Crystal; Symmetry; Case; Method; Remark; Result
zinc-blende SiGe; F-43m; -1.5% biaxial strain in the (001) plane; PBEsol; -; "E_strained − E_unstrained 4.796 meV per atom; average in-plane stress (tensile positive) -2.389 GPa"
iron cobalt chromium oxide (Fe7CoCr4O16); P-4m2; -; PBE+U; -; atomic volume 11.1 A^3/atom
hafnium zirconium niobium oxide (HfZr2NbO8); P-4m2; at 12 GPa; PBEsol; doubtful; DOS near EF (about ±0.4 eV) 0.250 states/eV per atom
YScAlN3; Imm2; -1.2% uniaxial strain along [001]; PET-OMAD-S (machine-learned potential); -; atomic volume 11.3 A^3/atom